Computed values

Compound & Symmetry & System & Functional & Result \\
\hline
Ge3Zn5O8 & Pm & - & PBE & V/N 14.3 Å³ per atom \\
In3GaPAs3 & Pmm2, No. 25 & +1.5% uniaxial strain along [100], other dimensions held & PET-OMat-S (machine-learned potential) & strain energy Es 1.843 meV atom⁻¹; stress along the uniaxial loading direction (positive for tension) 1.421 GPa \\